Calculated properties

Q: What does ωB97X-D3(BJ) give for gaseous PCl2(OtBu)⁺ (doublet, cation of: (tert-butoxy)dichlorophosphine)?
A: The zero-point energy is 3.568 eV.